DFT results

gaseous Te(NMe2)⁺ (cation of: (dimethylamido)tellurium) was studied in ωB97M-V//ωB97X-D3(BJ) (remark: spin-contaminated), where its spin multiplicity of the ground state equals 1.
A zirconium–arsenic defect pair (ZrSi–AsSi) in low quartz (SiO$_{2}$) (charge +1) was studied in r2SCAN (remark: such values missed their lab check), where its initial-state Si 2p core-level shift ΔE$_{B}$ with respect to the perfect crystal for the atom at 4.3 Å from the defect centre equals 0.39 eV, its initial-state Si 2p core-level shift ΔE$_{B}$ with respect to the perfect crystal for the atom at 4.6 Å from the defect centre equals 1.12 eV and its initial-state O 1s core-level shift ΔE$_{B}$ with respect to the perfect crystal for the atom at 5.0 Å from the defect centre equals 0.83 eV.
Within PBE0-D3(BJ)//ωB97X-D3(BJ), the gas-phase reaction HCl + cyclo[OSiH2OSiH2OSiH2OSiH2] → HOSiH2OSiH2OSiH2OSiH2Cl (second reactant: a molecular model of a siloxane ring of four Si; surface modeled: silica) (remark: not checked against measurements) is found to have an enthalpy of reaction at 298 K of 4.2 kJ/mol.
Within PBEsol, C (Fd-3m) (under a constant hydrostatic pressure of 4 GPa, in tension along [100], other stresses relaxed, stress and strain counted from the hydrostatic state) (remark: not checked against measurements; in r2SCAN an instability sets in before the peak) is found to have an ideal tensile strength (ITS, first local maximum in true stress) of 222.7 GPa and an ε$_{eng}$ at peak tensile stress of 37.5 %.
Within r2SCAN+rVV10, the reaction Ga(CH3)3(g) → Ga(CH3)2* + CH3* (dissociative adsorption; Ga(CH3)2 goes to the P atom and CH3 to the In atom) at two bonded surface atoms (bare In and bare P) on pristine InP(110) (1.47 nm² cell) (remark: charges from the smooth valence density) is found to have a total Bader charge of the atoms that came from the gas (at the transition state) of 0.02 e and a total Bader charge of the atoms that came from the gas (with the products adsorbed) of 0.02 e.
the reaction TiCpCl2* + Al(CH3)2Cl2* → Ti(CH3)CpCl2* + Al(CH3)Cl2* on Al-terminated Al3Ti(110) was studied in RPBE//rev-vdW-DF2 (remark: only an estimate, as no saddle converged; further bonds break past the saddle), where its transition-state energy relative to the separately adsorbed reactants equals 2.18 eV.
Within transition-state theory on r2SCAN+rVV10, the reaction C4H9S* + H2O → BuSH + OH* at a full inhibitor layer of butanethiol (bound by BuSH → C4H9S* + ½ H2; 5.6 per nm²) on bare TiN(100) (1.78 nm² cell, gas at 10 Pa) (remark: this method missed its lab check on layers' densities and losses; includes a rearrangement of the surface; the loss may only thin the layer) is found to have a log10 of the net rate per site in s⁻¹ at 150 °C, for this reaction in the absence of competing ones of 4.8, a log10 of the net rate per site in s⁻¹ at 250 °C, for this reaction in the absence of competing ones of 4.7, a log10 of the net rate per site in s⁻¹ at 350 °C, for this reaction in the absence of competing ones of 4.7 and a log10 of the net rate per site in s⁻¹ at 450 °C, for this reaction in the absence of competing ones of 4.6.
the third intermediate in the aqueous cleavage of the Si-O bond of Si(OH)3-OGa(OH)2(H2O) (a cluster model of a silicate of Ga) by HF with H3O⁺ (3 further explicit waters, etchant at 1 mol/L, its parts already together, associative path; at this point: adduct) was studied in ωB97M-V/SMD//B3LYP-D4, where its Wiberg bond index (WBI) for the Si-O bond to the departing group equals 0.47, its IAO charge on the central Si atom equals 1.95 e, its intrinsic atomic orbital (IAO) charge of the departing oxygen equals -0.84 e and its Wiberg bond order of the new Si–F bond equals 0.52.
An O atom (bonded to C, and to Ga of the surface; accepting an H bond from O) of intact adsorbed acetylacetone (enol) on bare GaAs (110) substrate (coverage 0.74 per nm²) was studied in r2SCAN+rVV10, where its bond length d(O-C) equals 1.28 Å, its d(O–Ga_surf) equals 2.04 Å, its length of the hydrogen bond accepted from oxygen, measured between H and the acceptor equals 1.64 Å and its height above the topmost non-hydrogen atom of the adsorbate-free surface equals 1.2 Å.
Within scalar-relativistic PBE0, an isolated pair of neutral He and Cr atoms (lowest electronic state found, head-on collision, by centre-of-mass energy) (remark: not checked against measurements) is found to have a minimum approach distance at an energy of 1 eV of 1.654 Å, a minimum approach distance at an energy of 3 eV of 1.348 Å, a minimum approach distance at an energy of 10 eV of 1.053 Å, a minimum approach distance at an energy of 30 eV of 0.803 Å, a minimum approach distance at an energy of 100 eV of 0.543 Å and a minimum approach distance at an energy of 300 eV of 0.3661 Å.
Ta at the Σ13 (31-40)[0001] symmetric tilt grain boundary in hcp Ru (one solute atom per 0.83 nm²) was studied in RPBE (remark: only its sign in r2SCAN was checked against measurements; the host has moments that may be an artifact), where its effect of solute on work of separation, per solute atom, Rice-Wang (positive = cohesion-enhancing, negative = embrittling), ground-state solute site on either fracture surface equals 0.39 eV.
Within r2SCAN, oxygen vacancy (V_O) in amorphous indium gallium zinc oxide with In:Ga:Zn = 3:1:2 (168-atom sample no. 5) (remark: a learned potential made the glass; not checked against measurements) is found to have an average energy across every O site after local relaxation only, relative to the most stable form found, +2 charge state of 1.38 eV and a standard deviation of the energy over all oxygen sites, charge +2, each only locally relaxed of 0.65 eV.
Silicon on the hafnium site (SiHf) in m-HfO$_{2}$ (charge -2, no free-carrier scattering, averaged over directions) was studied in r2SCAN + T-matrix and Boltzmann transport (remark: this method missed its lab check on dopants that give free carriers; the defect's scattering is probably a little low; the host's anharmonic force constants fit less well than usual), where its critical defect concentration for a 10% drop in κ$_{L}$ at 300 K equals 4.5e+19 cm^-3 and its critical defect concentration for a 50% drop in κ$_{L}$ at 300 K equals 6.3e+20 cm^-3.
the gas-phase dissociative electron attachment e⁻ + InCl(OH)2 → InCl(OH) + OH⁻ was studied in r2SCAN-D4//ωB97X-D3(BJ) (remark: not checked against measurements), where its thermodynamic threshold energy at 0 K equals 1.72 eV.
Within HSE06 on r2SCAN geometries, an O atom (neighbours Ga at 1.88 Å (which has 4 O), Ga at 1.88 Å (4 O), Ga at 1.92 Å (3 O); 2.96 Å from the defect) at an O vacancy holding one H (charge 0; as H on metal; the missing O was bonded to 2 Ga and 1 Zn; nearest metals Ga at 1.6 Å, Ga at 1.8 Å, Zn at 2.2 Å, Ga at 2.9 Å and Ga at 3.1 Å) in Ga-Zn-O in the amorphous phase (Ga:Zn at. ratio 5:1) (remark: a learned potential made the glass; it may ionize in a larger cell; this form is never the stable one in HSE06) is found to have a local s spin magnetization inside the PAW sphere of 0.007 electrons and a p-orbital spin population in the atom's PAW sphere of 0.056 electrons.
Substitutional Te on the Ge site at the (111) intrinsic stacking fault in Ge (Fd$\bar{3}$m) (charge 0, relative to its site in the bulk) was studied in PBEsol on rescaled r2SCAN geometries (VASP) (remark: not checked against measurements; the reference site may not be converged; the charge may not stay on the guest; a lower structure may be missing), where its E$_{site}$ at d = 0.4 Å from the fault center (hexagonal layer) equals -0.314 eV and its E$_{site}$ at d = 2.9 Å from the fault center (hexagonal layer) equals -0.075 eV.
The etch step *Zn + *OH + HBr(g) → *Zn-Br + H2O(g) (HBr turning OH into H2O, with its Br going to Zn; once the site has reacted with 1 HBr) on bare amorphous InGaZnO4 (1.16 nm² cell) was studied in ωB97M-V//r2SCAN+rVV10 (remark: not checked against measurements; one patch of a glass that a learned potential made), where its energy of reaction between the separated reactants and the separated products equals 0.44 eV.
Within rev-vdW-DF2, the band of the Si-H stretch of SiH2 bonded to Cl and Si (2 modes per cell) at the reacting site after the step SiH3Cl(g) → SiH2Cl* + H* (at the two atoms of one dimer (bare Si and bare Si)) on clean Si(001)-(2×1) surface (2.4 nm² cell) (remark: not checked against measurements; the product may have lower forms) is found to have an IR intensity per cell with the field normal to the surface of 25 km/mol.
Within rev-vdW-DF2 with HSE06 band edges, P on Hf's site in HfZrO4 (P-1) (an ordered alloy, with the pure elements as reservoirs) (remark: not checked against measurements) is found to have a formation energy with the Fermi level at midgap of 6.65 eV and a q minimizing the formation energy E$_{f}$(q) at E$_{F}$ = E$_{g}$/2 above the VBM of 1 e.
Ce on B's site in h-BN (P63/mmc) was studied in HSE06 (remark: not checked against measurements), where its zero-phonon transition energy for electron capture by the q = +1 defect equals 3.32 eV, its Franck–Condon shift for electron capture at charge +1 equals 0.59 eV, its mean phonon energy E$_{ph}$ for capture of an electron by the +1 charge state equals 110 meV, its lower bound on the electron–phonon coupling strength (Huang–Rhys S) for electron capture at defect charge +1 equals 5.4, its classical NMP barrier (e⁻ capture, initial charge state +1) equals 3.13 eV and its emission peak energy for radiative electron capture in charge state +1 equals 2.73 eV.
a vacuum-separated ZrO$_{2}$ (101) slab containing 5 cation planes and constructed from the tetragonal structure (space group P42/nmc) (indexed on a 3.6 × 3.6 × 5.2 Å cell, with 2 H2O taken up on each face per 45 Å² cell) was studied in r2SCAN+rVV10 (remark: not checked against measurements; sensitive to the arrangement of H), where its absolute electrostatic potential energy difference between the vacuum regions on either side of the slab equals 0.00 eV and its ionisation potential shift relative to the clean slab (measured from the bulk valence band maximum, averaged over the two faces) equals -0.61 eV.
Within r2SCAN+rVV10, the etch step (*Si)2GeCl2 + Cl(g) → (*Si)GeCl3 + *Si• (Cl• breaking the Ge-Si back bond, from the Ge side; once the site has reacted with 1 Cl2) on Si$_{0.5}$Ge$_{0.5}$(100)-2×1 capped with one Cl per dimer atom (at a site where one Ge atom starts bonded to Cl at 2.14, Cl at 2.24, Si at 2.37, Si at 2.46 Å, 1.22 nm² cell) (remark: not checked against measurements; includes the strain of a crowded layer; one random arrangement of the alloy; the path was followed in a higher electronic state; without the halogen atom's spin-orbit coupling) is found to have a reaction energy referenced to the separated reactants of -2.05 eV.
the reaction Rh(C2H4)2(acac)(g) + 9/2 CH3CH(CH3)OH(g) → Rh(s) + Hacac(g) + 9/2 CH3C(CH3)O(g) + 4 CH4(g) (Hacac: acetylacetone (enol), acac: acetylacetonate) was studied in r2SCAN+rVV10//rev-vdW-DF2 (remark: this method missed its lab check, putting depositions too far uphill), where its electronic energy change of the reaction, ΔE equals -1.26 eV, its ΔG at 200 °C with each gas at 1 bar equals -4.89 eV, its ΔG at 300 °C with each gas at 1 bar equals -5.54 eV and its ΔG at 400 °C with each gas at 1 bar equals -6.18 eV.
Within ωB97M-V//ωB97X-D3(BJ), the reaction PClBr$_{2}$⁺(g) → PBr$_{2}$⁺(g) + Cl(g) (remark: not checked against measurements) is found to have a 0 K dissociation energy of 2.13 eV.
Ga in place of one Sc atom 0.2 Å below the Al/Sc-terminated Al3Sc(111) surface was studied in rev-vdW-DF2 (remark: this method missed its lab check on pure metals), where its ΔE$_{sub}$ (Ga from GaH$_{3}$(g) − 3/2 H$_{2}$(g), Sc to Sc(s)) equals 0.18 eV and its solute segregation energy (zero at the corresponding site 4.9 Å deep, negative where this site is more stable) equals -1.09 eV.
N on O's site in amorphous In-Ga-Zn oxide (In:Ga:Zn = 2:1:3) (at an O site originally bonded to Zn at 1.85 Å, Zn at 2.10 Å, In at 2.15 Å, Fermi level at the conduction band minimum, against ½N2 and ½O2) was studied in DD-PBE0 (remark: a learned potential made the glass; not checked against measurements, and a related check on crystals missed; one site in one model), where its E$_{form}$, charge state +1 equals 5.22 eV and its E$_{form}$, charge state -1 equals 3.53 eV.
Within r2SCAN with HSE06 band edges, boron on the oxygen site (BO) in C-type Y$_{2}$O$_{3}$ (remark: an unsure finite-size correction; a charge may not be stable; the host's gap may be too narrow) is found to have a (4+/5+) transition level above the valence band of 2.46 eV and a (4+/5+) transition level below the conduction band of 3.19 eV.
The reaction O-H* + Hf(NEt2)4 → O-Hf(NEt2)3* + HNEt2 (first ligand exchange) on hydroxylated α-Al2O3(0001), with 15.3 bridging OH per nm² (1.37 nm² cell) was studied in r2SCAN+rVV10 (remark: other bonds change too), where its ZPE correction to the reaction energy, separated reactants → separated products equals 0.00 eV.
the gas-phase reaction Zr(NMe2)4 + HF → ZrF(NMe2)3 + HNMe2 was studied in ωB97M(2)//PBE0-D3(BJ) (remark: not checked against measurements; the reactants first form a complex; the barrier from the reactants' complex may be much higher), where its single-step enthalpy of the transition state relative to separated reactants at 298 K equals -49.3 kJ/mol.
the (111) surface of L1_2 Al$_{3}$Lu with one F adatom per cell (120 Å² surface cell) was studied in LAK + Boltzmann transport (remark: the same calculation in r2SCAN missed its lab check on pure metals), where its degree of diffuse electron scattering, 1 - p (0 when purely specular) equals 0.683, its thickness-normalized surface resistivity contribution, Δρ·t per surface, thick film equals 15.11 μΩ cm nm, its defect cross-section for diffuse scattering equals 4.8 Å² and its Δ(ρt)/n$_{d}$ with n$_{d}$ in nm⁻² (clean surface as reference) equals 1.06 μΩ cm nm.
Within RPBE, the bcc Mo(110) / 4 atomic planes of hcp Ti(0001) / bcc W(110) junction (listed from the bottom up, matched at 15:14:15 surface cells, strained by up to 1.2%, close-packed rows parallel) (remark: the same calculation in r2SCAN missed its lab check; an idealized interface) is found to have a work of adhesion (between the lower Mo and the Ti) of 4.25 J/m² and a work of adhesion between the Ti and the upper W of 4.54 J/m².
Within transition-state theory on rev-vdW-DF2//r2SCAN+rVV10, HfCl4 adsorbed on a full inhibitor layer of 3-hexyne (bound by hexyne + H* → C6H11*; 2.7 per nm²) on a-TiO$_{2}$ with a surface OH coverage of 4.1 per nm² (1.46 nm² cell) (remark: not checked against measurements; one patch of a glass that a learned potential made; with estimated vibrations) is found to have an activation energy of non-dissociative desorption at 250 °C (Arrhenius) of 1.58 eV, a 150 °C rate constant for desorption as the intact molecule, as log10(k/s⁻¹) of -1.0, a 250 °C rate constant for desorption as the intact molecule, as log10(k/s⁻¹) of 2.6 and a 350 °C rate constant for desorption as the intact molecule, as log10(k/s⁻¹) of 5.1.